Computed values

1. α-Ga2O3:Nb (R-3c) with Nb_Ga on 6.25% of Ga sites, 2.6×10²¹ cm⁻³, neutral dopants in a periodic supercell, undoped r2SCAN lattice parameters, without SOC: HSE06 on r²SCAN geometries (remark: not checked against measurements) calculated mean energy of the majority-spin Nb d level in the gap above the valence band edge 4.22 eV, calculated Ed,min − EV for the majority-spin Nb d level in the gap 4.18 eV, calculated top of the majority-spin Nb d impurity band in the band gap, measured from the valence band maximum 4.26 eV, occupancy of the majority-spin in-gap Nb d level 100 %, fraction on Nb of the majority-spin Nb d level in the gap 80 %
2. Si0.5Ge0.5(100)-(2×1):H surface with one H bonded to each dimer atom, recoil ejection of Si from the surface, kick along the outward normal to the Si atom, which has 3 Si-Ge and 1 Si-Si bonds to the surface and lies 2.69 Å below the highest atom, 1.22 nm² cell at 0 K: r²SCAN molecular dynamics (remark: not checked against measurements) est. post-escape outward K.E. of Si (recoil energy 11.6 eV) 0.25 eV, est. post-escape outward K.E. of Si (recoil energy 12.24 eV) 1.08 eV
3. lone Al ad-atom on Mo(211): transition-state theory on PBEsol with r²SCAN+rVV10's prefactor (remark: the same calculation in r2SCAN+rVV10 missed its lab check on barriers; the prefactor is assumed, and may be tenfold off) exchange rate per path with a surface atom at 25 °C 5.2e-16 s⁻¹, exchange rate per path with a surface atom at 100 °C 2.1e-10 s⁻¹, exchange rate per path with a surface atom at 250 °C 0.00053 s⁻¹, exchange rate per path with a surface atom at 400 °C 1.9 s⁻¹
4. gas-phase ligand exchange between ZnCl2 and SiH2I2 to form ZnClI and SiH2ClI: ωB97X-D3(BJ) distance between the newly bonded Zn and I atoms in the first product 2.39 Å, Zn–I Mayer bond order in the first product (new bond) 1.20, Hirshfeld partial charge on the Zn atom of the first product 0.49 e, new Si–Cl bond length in the second product 2.04 Å, Mayer bond order of the second product's new silicon–chlorine bond 1.18, Si Hirshfeld charge (product 2) 0.30 e
5. RuCl2(CO)3* → RuCl(CO)3* + Cl* on Ru(0001) precovered with 23.6 B/nm², cell cross-section 1.02 nm^2: RPBE//rev-vdW-DF2 (remark: the layer has a lower arrangement that the search missed; the saddle has no imaginary mode on a rigid slab; the search may have missed a lower arrangement of the layer; further bonds break past the saddle) transition-state energy relative to the gas-phase reactant -0.93 eV, change in apparent activation energy relative to the clean surface, both measured from the gas phase 1.76 eV
6. gaseous VOBr3, name: tribromooxovanadium: G0W0@ωB97X-D3(BJ)//ωB97X-D3(BJ) (remark: not checked against measurements) IE of occupied level 1, numbered from the top with degenerate levels merged 10.8 eV, IE of occupied level 2, numbered from the top with degenerate levels merged 11.1 eV, IE of occupied level 3, numbered from the top with degenerate levels merged 11.8 eV, IE of occupied level 4, numbered from the top with degenerate levels merged 12.1 eV, IE of occupied level 5, numbered from the top with degenerate levels merged 12.7 eV, IE of occupied level 6, numbered from the top with degenerate levels merged 13.2 eV
7. alpha-quartz SiO2 in P3221, Mg on Si's site next to interstitial K, in its lowest form at each charge: DD-r²SCAN (remark: depends on the cell's size; not checked against measurements) P_min (q = -1, EF at VBM), lowest principal value of the elastic dipole tensor Pij (P > 0 for expansion) 3.8 eV, P2 (principal elastic dipole components ordered P1 ≤ P2 ≤ P3, positive = expansive), q = -1, EF = E_VBM 12.3 eV, largest principal value of the elastic dipole tensor in charge state -1 with the Fermi level at the VBM (positive for lattice expansion) 22.0 eV
8. reaction IrO(MeCp)* → IrO* + (MeCp)* on Ir(100): harmonic transition-state theory on optB88-vdW//rev-vdW-DF2 (remark: the same calculation in rev-vdW-DF2 missed its lab check on barriers) log10 kb (s⁻¹ per site, unit coverages) at 300 °C -1.3
9. the reaction Ni(dmap)2* → Ni(CH3N(CH3)CH2C(CH3)O)(dmap)* + H* on Ni/Si-terminated NiSi(111) precovered with 7.8 Ni per nm², 1.54 nm² cell, dmap: 1-dimethylamino-2-propoxide: RPBE//rev-vdW-DF2 (remark: the barrier may be too high, as the path starts above the reactants' lowest state; the clean surface was searched harder than the layer; it binds differently on the clean surface) change in apparent activation energy relative to the clean surface, both measured from the gas phase 1.11 eV
10. first-order saddle point on the gas-phase addition pathway from OsO4 + HI to OsO3(OH)I, on the singlet potential energy surface: ωB97X-D3(BJ) absolute value of the imaginary frequency 1204 cm-1, Hirshfeld group charge Q of the atoms originating from the first reactant 0.13 e
11. germanium (Ge) in Fd-3m, #227, ordered alloy formed by replacing 1 out of every 16 Ge atoms with Pb, electrically neutral F-43m cell of Ge15Pb, shear loading along [11-2] on (111), fully relaxed apart from the imposed shear: RPBE Cauchy shear stress at 1.4% shear strain 0.41 GPa, Cauchy shear stress at 3.5% shear strain 1.02 GPa, Cauchy shear stress at 7% shear strain 1.97 GPa, Cauchy shear stress at 10.5% shear strain 2.78 GPa, Cauchy shear stress at 14% shear strain 3.44 GPa, Cauchy shear stress at 17.5% shear strain 3.85 GPa
12. disilicon dinitride oxide (Si2N2O) in Cmc2_1, #36, P_{Si}–Al_{Si} center, charge +1, spin 1/2, about C1 symmetry, nucleus: Al with 1 O at 1.74 Å and 3 N at 1.79 to 1.92 Å, part of the defect, 1.92 Å from the atom with the most spin: r²SCAN on HSE06 geometries quadrupole coupling constant CQ(²⁷Al) 9.63 MHz, site spin magnetisation (Voronoi-cell integration) -0.005 electrons